Simulation summary

With GGA-PBEsol, we obtain for a C atom occupying an O lattice site (CO) (next to 4 Ca) in pyrochlore calcium pyroniobate (1 in 28) a substitution energy of 9.33 eV.

Calculations on the (11-20) surface of Mn2SnF6 (space group P-31m) (11.1 Å film) with HSE03 yield a conduction band minimum below the vacuum level of 2.14 eV.